DFT results

According to DFT-r2SCAN, Zr2Ni2Zn (P4/mbm) has an enthalpy of formation of -0.44 eV per atom.

At the DFT-r2SCAN level, orthorhombic Ba3 Zn1 (Pnma, No. 62) shows a resistivity × MFP, worst axis of 64.6 ×10⁻¹⁶ Ω m² and a current spin polarisation P of 20 %.

According to DFT-r2SCAN, orthorhombic Ba1 Ge2 Li1 (Pnma, No. 62) has a reflectivity for light of wavelength 450 nm of 40 %, a reflectivity for light of wavelength 550 nm of 34 %, a reflectivity for light of wavelength 633 nm of 33 % and a reflectivity for light of wavelength 650 nm of 33 %.

According to DFT-r2SCAN, cubic B3 Ba4 Ca1 N6 (Im3̄m, No. 229) has a reflectivity for light of wavelength 450 nm of 12 %, a reflectivity for light of wavelength 550 nm of 9 %, a reflectivity for light of wavelength 633 nm of 11 % and a reflectivity for light of wavelength 650 nm of 12 %.

According to DFT-r2SCAN, Pu2AsO2 (P-3m1) has a mean atoms-in-molecules (AIM) basin volume for Pu of 18.6 Å^3, a mean atoms-in-molecules (AIM) basin volume for As of 27.6 Å^3 and a mean atoms-in-molecules (AIM) basin volume for O of 12.9 Å^3.

At the DFT-HSE06 level, monoclinic Ni2 O6 Pa1 Rb3 (C2/m, No. 12) shows a calculated direct gap E_g^dir of 4.80 eV and a calculated SOC-corrected band gap of 4.46 eV.

According to DFT-r2SCAN, orthorhombic Cu1 Ru1 Zn6 (Cmmm, No. 65) has an unscreened Drude plasma energy of 4.66 eV, a lowest principal unscreened plasma frequency of 3.99 eV, a lowest plasmon energy of 14.34 eV, a solar absorptance of an opaque sample of 41 %, a VLT (10 nm film) of 26 % and a width of the hyperbolic region of 0.00 eV.

According to r2SCAN+rVV10, triclinic Cl2 Pd1 S1 (P1̄, No. 2) has an n-type DOS effective mass of 6.1 m_0, a N_c at 300 K of 3.8e+20 cm^-3, a gap to the next-higher conduction band of 0.01 eV, a hole effective mass m_h* of 3.4 m_0, a DOS effective mass m*_DOS (holes) of 10 m_0 and a N_V (300 K) of 8e+20 cm^-3.

At the DFT-r2SCAN level, tetragonal Ga1 Mg2 Y1 (P4/mmm, No. 123) shows an absorption cross section per unit volume of a small sphere in water from 400 to 700 nm of 18 μm²/μm³ and an absorption cross section per unit volume of a small sphere in water from 700 to 1350 nm of 5.9 μm²/μm³.

At the DFT-r2SCAN level, PuNi3-type NdIr₃ shows a CIE 1976 lightness of 83, a CIELAB a* of 2, a yellowness (b*) of 2 and a CIELAB chroma C* of 2.

At the DFT-r2SCAN level, orthorhombic Pt2 Sc1 Y1 (Amm2, No. 38) shows an atomic volume of 20.4 Å³/atom.

At the DFT-r2SCAN level, tetragonal Ga2 Y3 Zn1 (P4/mmm, No. 123) shows a bulk modulus K of 70 GPa.

According to DFT-HSE06, hexagonal O3 Pt1 Sr1 (P6₃mc, No. 186) has a calculated energy gap of 3.66 eV.

At the DFT-r2SCAN level, tetragonal Bi2 Ni1 Ru1 Zr2 (I4̄2d, No. 122) shows a zirconium 4d occupation number per atom of 3.0, a DOS-weighted average of E − E_VBM over occupied Zr 4d states of -2.02 eV, a nickel 3d occupation number per atom of 8.9, a DOS-weighted average of E − E_VBM over occupied Ni 3d states of -2.10 eV, a ruthenium 4d occupation number per atom of 7.6 and a DOS-weighted average of E − E_VBM over occupied Ru 4d states of -1.93 eV.

At the DFT-r2SCAN level, A-site-ordered perovskite NaCu₃V₄O₁₂ shows an absorption cross section per unit volume of a small sphere in water from 400 to 700 nm of 15 μm²/μm³ and an absorption cross section per unit volume of a small sphere in water from 700 to 1350 nm of 9.6 μm²/μm³.

At the DFT-HSE06 level, benavidesite (Pb₄MnSb₆S₁₄) shows a calculated direct gap E_g^dir of 1.79 eV and a calculated SOC-corrected band gap of 1.73 eV.

At the r2SCAN+rVV10 shifted to the HSE06 gap level, tetragonal Ce1 Rb1 Se4 (P4/nbm, No. 125) shows a refractive index at 589 nm (E ⊥ c) of 3.00 and a refractive index at 589 nm for light polarized along c of 2.29.

According to DFT-r2SCAN, orthorhombic Ga1 La1 O5 Sr2 (Fmmm, No. 69) has an electric field gradient V_zz at La of -10.8 ×10²¹ V/m², a La quadrupolar asymmetry parameter η_Q of 0.37, a magnitude of C_Q(La) of 53.9 MHz, a highest NQR transition frequency for La of 11.4 MHz, an electric field gradient V_zz at Ga of -4.53 ×10²¹ V/m² and a Ga quadrupolar asymmetry parameter η_Q of 0.12.

At the DFT-r2SCAN level, rhombohedral Co8 Sc3 Zn1 (R3m, No. 160) shows an orbital-resolved DOS at E_F for Sc 3d (eV⁻¹ per Sc atom) of 0.46, an orbital-resolved DOS at E_F for Co 3d (eV⁻¹ per Co atom) of 1.07 and an orbital-resolved DOS at E_F for Zn 3d (eV⁻¹ per Zn atom) of 0.011.

At the DFT-r2SCAN level, hexagonal Ni1 Sn2 Ti6 (P6̄2m, No. 189) shows an electric field gradient V_zz at Ni of 6.27 ×10²¹ V/m², a Ni quadrupolar asymmetry parameter η_Q of 0.04, a magnitude of C_Q(Ni) of 24.6 MHz, a highest NQR transition frequency for Ni of 12.3 MHz, an electric field gradient V_zz at Sn of 17.6 ×10²¹ V/m² and a Sn quadrupolar asymmetry parameter η_Q of 0.03.

At the r2SCAN+rVV10 level, Na5InI6 (C2/m) shows an atomic volume of 34.4 Å³/atom.

At the r2SCAN+rVV10 level, monoclinic Br1 Cl1 I1 O1 Ta1 (C2/m, No. 12) shows a calculated lowest direct energy gap with spin–orbit effects of 1.68 eV.

According to r2SCAN+U, trigonal Mo1 O6 Sb1 Sr1 (P3̄1c, No. 163) has an average spin moment m_s per Mo site including the moments it induces of 1 μB.

At the r2SCAN+rVV10 level, monoclinic La5 Se6 (C2/m, No. 12) shows an absorption cross section per unit volume of a small sphere in water from 400 to 700 nm of 9.0 μm²/μm³ and an absorption cross section per unit volume of a small sphere in water from 700 to 1350 nm of 25 μm²/μm³.